{"compound": "CaGeO3 wollastonite", "system": "copper at the germanium position (site 2 of 3), 1 in 6", "method": "BEEF-vdW", "computed widest gap near the Fermi level [eV]": 2.619, "computed gap between filled and empty levels [eV]": 0.600}